First-principles data

cubic Pb2FeTaO6 (Fm-3m), +3% [111] uniaxial strain, lateral dimensions fixed / PBEsol (remark: not the ground state; doubtful: the cells may be in different spin or electronic states, so their differences needn't come from the stated change) / strain energy: 0.956 meV/atom